Calculated properties

Crystal	Symmetry	System	Functional	Remark	Result
ordered Cs₀.₅Rb₀.₅H₂PO₄	Pm	-	MACE-MPA-0 (machine-learned potential)	doubtful: the cell and its end members may not have kept one structure	energy of mixing from RbH2PO4 and CsH2PO4 in the P21/m structure 1.705 meV/atom
YLuSe2F2	R-3m	(11-20) surface, 4.0 Å film	r2SCAN+SOC	doubtful: it includes the strain energy of another functional's geometry	surface energy 0.51 J/m2
SnSiO4	Cmmm	(010) surface, 15.9 Å film	rigid-ion Morse (force field)	-	surface energy 1.97 J/m2
LaY₃P₄	I4/mmm	(100) face, thickness t = 14.4 Å	PBE	-	mean distance to the nearest neighbour 2.827 Å; distance between the film's outermost nuclei 11.74 Å; shortest distance between two atoms 2.750 Å
ordered CuIn₀.₅Ga₀.₅O₂	P-3m1	(11-20) face, thickness t = 7.8 Å	LDA	-	electron affinity 4.79 eV
TiSiC₂	R3m	point defect Al_Si, -1% biaxial strain in the (0001) plane (indexed on the ordered cell), 1 in 16	PBEsol	-	lattice constant a 3.138 Å; lattice constant c 16.10 Å; mean distance from the doped site to its 4 nearest neighbours 2.020 Å; change in volume per atom 0.155 %
ordered Cs₀.₅Rb₀.₅NiCl₃	P-6m2	-	PET-OMat-S (machine-learned potential)	-	volume 26.8 Å³/atom
ordered Sn₀.₁Ge₀.₁Si₀.₈C	C222	-	PBE	-	mean electron mass 0.31 m_e